[HSE06] wurtzite GaN (P63mc), interstitial F next to interstitial H, charge +1, spin 1/2, about C1 symmetry, nucleus: F with 2 Ga at 1.88 to 1.91 Å and 1 N at 2.07 Å, part of the defect, 2.07 Å from the atom with the most spin (remark: a lower, rearranged state exists; in a test radical the isotropic part was over 25% off the all-electron value): principal ¹⁹F hyperfine value (smallest in size) = 346 MHz, principal ¹⁹F hyperfine value (middle in size) = 350 MHz, principal ¹⁹F hyperfine value (largest in size) = 881 MHz, core-polarization part of the isotropic ¹⁹F hyperfine coupling = -118 MHz
[HSE06] bixbyite In2O3 (Ia-3), N on O's site next to interstitial F, charge -1, spin 1/2, about C1 symmetry, nucleus: F with 4 In at 2.22 to 2.41 Å and 4 O at 2.44 to 2.53 Å, part of the defect, 4.14 Å from the atom with the most spin (remark: a lower, rearranged state exists; in a test radical the isotropic part was over 25% off the all-electron value): principal ¹⁹F hyperfine value (smallest in size) = -3.21 MHz, principal ¹⁹F hyperfine value (middle in size) = -4.94 MHz, principal ¹⁹F hyperfine value (largest in size) = -5.29 MHz, core-polarization part of the isotropic ¹⁹F hyperfine coupling = 1.00 MHz
[HSE06] N2OSi2 (Cmc2_1, orthorhombic), F substitutional on O adjacent to a vacant N site, charge +1, spin 1/2, about C1 symmetry, nucleus: F with 1 Si at 1.66 Å, part of the defect, 3.23 Å from the atom with the most spin (remark: this charge is never the stable one; in a test radical the isotropic part was over 25% off the all-electron value): principal ¹⁹F hyperfine value (smallest in size) = 103 MHz, principal ¹⁹F hyperfine value (middle in size) = 103 MHz, principal ¹⁹F hyperfine value (largest in size) = 153 MHz, core-polarization part of the isotropic ¹⁹F hyperfine coupling = -7.74 MHz
[HSE06] HfO4Zr (Pc, monoclinic), F substitutional on O adjacent to an interstitial H atom, polar orthorhombic phase, Hf and Zr in alternate (001) planes, charge -1, spin 1/2, on the O site with 1 Hf and 2 Zr at a mean 2.11 Å, about C1 symmetry, nucleus: F with 2 Hf at 2.08 to 2.68 Å, 1 H at 2.10 Å, 2 Zr at 2.15 to 2.50 Å and 1 O at 2.38 Å, part of the defect, 2.15 Å from the atom with the most spin (remark: this charge is never the stable one; in a test radical the isotropic part was over 25% off the all-electron value): principal ¹⁹F hyperfine value (smallest in size) = 7.30 MHz, principal ¹⁹F hyperfine value (middle in size) = 11.2 MHz, principal ¹⁹F hyperfine value (largest in size) = 76.7 MHz, core-polarization part of the isotropic ¹⁹F hyperfine coupling = -10.5 MHz
[HSE06] 4H-CSi, F substitutional on C adjacent to an interstitial N atom, 4H polytype, charge +1, spin 1/2, on the hexagonal site of C, about Cs symmetry, nucleus: F with 1 Si at 1.62 Å, part of the defect, 1.96 Å from the atom with the most spin (remark: a lower, rearranged state exists; in a test radical the isotropic part was over 25% off the all-electron value): principal ¹⁹F hyperfine value (smallest in size) = 376 MHz, principal ¹⁹F hyperfine value (middle in size) = 377 MHz, principal ¹⁹F hyperfine value (largest in size) = 890 MHz, core-polarization part of the isotropic ¹⁹F hyperfine coupling = -112 MHz
[HSE06] m-HfO2, Al substitutional on Hf adjacent to an interstitial F atom, charge -1, spin 1/2, about C1 symmetry, nucleus: F with 3 Hf at 2.12 to 2.66 Å and 3 O at 2.36 to 2.42 Å, part of the defect, 2.36 Å from the atom with the most spin (remark: this charge is never the stable one; in a test radical the isotropic part was over 25% off the all-electron value): principal ¹⁹F hyperfine value (smallest in size) = -2.19 MHz, principal ¹⁹F hyperfine value (middle in size) = -8.20 MHz, principal ¹⁹F hyperfine value (largest in size) = -13.8 MHz, core-polarization part of the isotropic ¹⁹F hyperfine coupling = -1.16 MHz
[HSE06] diamond-cubic Ge (Fd-3m), vacancy of Ge next to interstitial F, at the measured lattice, charge -2, spin 1/2, about C1 symmetry, nucleus: F with 1 Ge at 1.80 Å, part of the defect, 2.6 Å from the atom with the most spin (remark: probably depends on the cell's size; sensitive to the k-mesh; in a test radical the isotropic part was over 25% off the all-electron value): principal ¹⁹F hyperfine value (smallest in size) = 1.00 MHz, principal ¹⁹F hyperfine value (middle in size) = 8.90 MHz, principal ¹⁹F hyperfine value (largest in size) = 65.4 MHz, core-polarization part of the isotropic ¹⁹F hyperfine coupling = -16.1 MHz
[HSE06] rutile O2Ti, F substitutional on O, charge 0, spin 1/2, about Cs symmetry, nucleus: F with 3 Ti at 2.08 to 2.14 Å, part of the defect, 2.08 Å from the atom with the most spin (remark: in a test radical the isotropic part was over 25% off the all-electron value): principal ¹⁹F hyperfine value (smallest in size) = -18.2 MHz, principal ¹⁹F hyperfine value (middle in size) = -21.2 MHz, principal ¹⁹F hyperfine value (largest in size) = 25.6 MHz, core-polarization part of the isotropic ¹⁹F hyperfine coupling = -4.52 MHz
[HSE06] alpha-quartz O2Si, interstitial F atom, charge 0, spin 1/2, about C1 symmetry, nucleus: F with 1 Si at 1.62 Å, part of the defect, 3.64 Å from the atom with the most spin (remark: in a test radical the isotropic part was over 25% off the all-electron value): principal ¹⁹F hyperfine value (smallest in size) = -6.77 MHz, principal ¹⁹F hyperfine value (middle in size) = -9.78 MHz, principal ¹⁹F hyperfine value (largest in size) = 14.5 MHz, core-polarization part of the isotropic ¹⁹F hyperfine coupling = -5.06 MHz
[HSE06] wurtzite OZn (P6_3mc, hexagonal), F substitutional on O adjacent to a N substitutional on O, charge +1, spin 1/2, about Cs symmetry, nucleus: F with 4 Zn at 2.15 to 2.24 Å, part of the defect, 3.21 Å from the atom with the most spin (remark: in a test radical the isotropic part was over 25% off the all-electron value): principal ¹⁹F hyperfine value (smallest in size) = -11.8 MHz, principal ¹⁹F hyperfine value (middle in size) = -12.9 MHz, principal ¹⁹F hyperfine value (largest in size) = -13.2 MHz, core-polarization part of the isotropic ¹⁹F hyperfine coupling = 1.09 MHz
[HSE06] C (Fd-3m), F on C's site, charge -2, spin 1/2, about Cs symmetry, nucleus: F with 1 C at 1.31 Å, part of the defect, 1.97 Å from the atom with the most spin (remark: in a test radical the isotropic part was over 25% off the all-electron value): principal ¹⁹F hyperfine value (smallest in size) = 4.53 MHz, principal ¹⁹F hyperfine value (middle in size) = -7.12 MHz, principal ¹⁹F hyperfine value (largest in size) = 337 MHz, core-polarization part of the isotropic ¹⁹F hyperfine coupling = -89.3 MHz
[HSE06] rutile O2Sn, F substitutional on O adjacent to a vacant Sn site, charge -2, spin 1/2, about C1 symmetry, nucleus: F with 2 Sn at 2.05 to 2.07 Å, part of the defect, 4.54 Å from the atom with the most spin (remark: in a test radical the isotropic part was over 25% off the all-electron value): principal ¹⁹F hyperfine value (smallest in size) = -0.89 MHz, principal ¹⁹F hyperfine value (middle in size) = -1.00 MHz, principal ¹⁹F hyperfine value (largest in size) = 1.44 MHz, core-polarization part of the isotropic ¹⁹F hyperfine coupling = 0.00 MHz